Computed values

SevenNet-0 (machine-learned potential) gives the tantalum vanadium nitride TaVN₂ (No. 157) a mean atomic volume of 10.7 Å³/atom.

PET-OMat-S (machine-learned potential) gives PbSiC (Imm2) a mean atomic volume of 19.2 Å³/atom.

SevenNet-0 (machine-learned potential) gives Ca₂Zn₃La intermetallic (No. 123) a mean atomic volume of 25.6 Å³/atom.

rVV10 predicts that La₂SeF₂Cl₂ (No. 166) (under uniaxial strain of -1.2% in the [1-100] direction) has a mean atomic volume of 22.8 Å³/atom.

PET-OMat-S (machine-learned potential) gives the scandium yttrium oxide Sc₃YO₆ (No. 156) a mean atomic volume of 11.9 Å³/atom.

rVV10 predicts that Sc2CF2 (R-3m) has a mean atomic volume of 13.3 Å³/atom.

DFT-PBEsol predicts that the scandium titanium sulfide ScTiS (No. 129) has a mean atomic volume of 17.4 Å³/atom.

AM05+U predicts that ordered Hg₀.₈Zn₀.₂Se₀.₄Te₀.₆ (No. 160) has a mean atomic volume of 31.3 Å³/atom.

DFT-r2SCAN predicts that Al3NAs2 (I-4m2) (-1.5% uniaxial strain along [110]) has a mean atomic volume of 17.6 Å³/atom.

DFT-r2SCAN predicts that the cobalt aluminum germanide Co₂AlGe₂ (No. 164) has a mean atomic volume of 13.2 Å³/atom.

SCAN predicts that the magnesium yttrium lutetium oxide MgYLu₂O (No. 123) has a mean atomic volume of 20.9 Å³/atom.

DFT-r2SCAN gives ordered In₀.₆Ga₀.₄As (No. 160) a mean atomic volume of 26.2 Å³/atom.